{"formula": "Y3Ta2N5O2", "sg": "No. 139", "xc": "MACE-MPA-0 (machine-learned potential)", "atomic volume [Å^3/atom]": 14}
{"formula": "MgMnSe2", "sg": "No. 115", "case": "at 3 GPa", "xc": "DFT (LDA)", "maximum local spin moment [μ_B]": 4.358}
{"formula": "Hf3ZrCN2", "sg": "R3m", "case": "+1.5% uniaxial strain along [11-20]", "xc": "v2-sregTM", "DOS near EF (about ±0.2 eV) [states/eV per atom]": 0.430}
{"formula": "BaZn2Si", "sg": "No. 160", "xc": "DFT-r2SCAN", "θD from elastic constants [K]": 274.7}
{"formula": "HfSTe", "sg": "No. 11", "xc": "r2SCAN+rVV10", "density ρ [g/cm³]": 6.746, "avg. NN distance rNN [Å]": 2.646, "lattice parameter a [Å]": 6.551, "unit-cell edge length b [Å]": 3.808, "unit-cell edge length c [Å]": 6.704, "lattice parameter β (conventional cell) [°]": 95.37}
{"formula": "ZrPdSi", "sg": "No. 186", "xc": "WC", "DOS near EF (about ±0.2 eV) [states/eV per atom]": 0.278}
{"formula": "Cd4S2SeTe", "sg": "No. 156", "case": "-3% uniaxial strain along [0001]", "xc": "DFT-r2SCAN", "atomic volume [Å^3/atom]": 28}
{"formula": "Cr5Au3", "sg": "No. 123", "xc": "DFT-PBEsol", "remark": "doubtful", "DOS near EF (about ±0.2 eV) [states/eV per atom]": 0.696, "spin polarisation of the electronic states near the Fermi level [%]": 14.50, "modulus of rigidity (Hill average) [GPa]": 56.85, "Young's modulus (Voigt–Reuss–Hill average) [GPa]": 151.2, "elastic constant C11 [GPa]": 191.8, "elastic constant C12 [GPa]": 125.6}
{"formula": "ZrNb2MoS8", "sg": "No. 44", "xc": "DFT (LDA)", "remark": "doubtful: it includes the strain energy of another functional's geometry", "enthalpy of formation [eV per atom]": -1.3}
{"formula": "VRh7", "sg": "No. 187", "xc": "SevenNet-l3i5 (machine-learned potential)", "enthalpy of formation [eV per atom]": -0.2}
{"formula": "Li5NI2", "sg": "No. 71", "case": "on the lattice of Li5NBr2", "xc": "TASK", "hole effective mass (harmonic mean over directions) [m0]": 1.928}
{"formula": "PtPdNiGa", "sg": "No. 47", "xc": "PBEsol+SOC", "total magnetic moment per atom [μB per atom]": 0.1}